DFT results

According to r2SCAN, SnSiO4 in I41md has a ρ of 5.847 g/cm^3, an average nearest-neighbour interatomic distance of 1.808 Å, a lattice parameter a of 6.371 Å, a unit-cell parameter c of 5.900 Å, a Sn–neighbour distance averaged over the 6 closest atoms of 2.030 Å and a Si–neighbour distance averaged over the 6 closest atoms of 1.839 Å.
At the PBE level, Sn$_{3}$CdZnSe$_{5}$ in Cm shows a ρ of 5.901 g/cm^3, an average nearest-neighbour interatomic distance of 2.745 Å, a lattice parameter a of 13.73 Å, a lattice parameter b of 4.081 Å, a unit-cell parameter c of 10.38 Å and a lattice angle β of the conventional cell of 116.0 deg.
At the PBE level, HfZrTi$_{2}$O$_{8}$ in I$\bar{4}$ shows a ρ of 6.264 g/cm^3, an average nearest-neighbour interatomic distance of 1.907 Å, a lattice parameter a of 4.984 Å, a unit-cell parameter c of 10.53 Å, a Hf–neighbour distance averaged over the 4 closest atoms of 2.139 Å and a Ti–neighbour distance averaged over the 4 closest atoms of 1.859 Å.
According to PBEsol, Na$_{2}$TaNbS$_{6}$ in R3 has a ρ of 3.843 g/cm^3, an average nearest-neighbour interatomic distance of 2.439 Å, a lattice parameter a of 6.420 Å, a unit-cell parameter c of 18.60 Å and a Na–neighbour distance averaged over the 6 closest atoms of 2.875 Å.
At the LDA level, Hf$_{2}$GeSiO$_{8}$ in C2/m shows a ρ of 7.836 g/cm^3, an average nearest-neighbour interatomic distance of 1.861 Å, a lattice parameter b of 5.953 Å, a unit-cell parameter c of 4.575 Å, a lattice angle β of the conventional cell of 91.06 deg and a Hf–neighbour distance averaged over the 6 closest atoms of 2.044 Å.
At the PBEsol level, Ta$_{2}$NbWO$_{6}$ in Cm shows a ρ of 10.90 g/cm^3, an average nearest-neighbour interatomic distance of 2.062 Å, a lattice parameter a of 11.84 Å, a lattice parameter b of 2.769 Å, a unit-cell parameter c of 7.466 Å and a lattice angle β of the conventional cell of 113.9 deg.
According to PBE, AgAu$_{7}$Zn$_{8}$ in Pm$\bar{3}$m has a ρ of 12.91 g/cm^3, an average nearest-neighbour interatomic distance of 2.755 Å, a lattice parameter a of 6.371 Å, an Ag–neighbour distance averaged over the 8 closest atoms of 2.767 Å and an Au–neighbour distance averaged over the 8 closest atoms of 2.757 Å.
According to PBEsol, Mo$_{2}$As$_{3}$P in Cm has a ρ of 7.756 g/cm^3, an average nearest-neighbour interatomic distance of 2.473 Å, a lattice parameter a of 8.907 Å, a lattice parameter b of 3.246 Å, a unit-cell parameter c of 7.630 Å and a lattice angle β of the conventional cell of 119.7 deg.